DFT results

Compound	Space group	System	Theory	Result	experimental value
monoclinic Sn5Ge7	Cm	Si replacing Ge (Si_{Ge}) (site 2 of 7), 7.14% Si	OFR2	density of states within about 0.4 eV of the Fermi energy 0.083 states/eV per atom	-
triclinic BaBiO3	P-1	Sb replacing Bi (Sb_{Bi}) (site 2 of 2), 1 in 6	HSE03	density of states within about 0.4 eV of the Fermi energy 0.003 states/eV per atom	-
monoclinic Y7In2Se3	C2/m	-	SevenNet-l3i5 (machine-learned potential)	enthalpy of formation -0.97 eV atom⁻¹	-
face-centered cubic Au(10-10) surface	-	11.1 Å film	EAM (force field)	surface energy σ 0.92 J/m²	Au (Fm-3m): mean surface energy 1.4 J/m² (solid-vapor)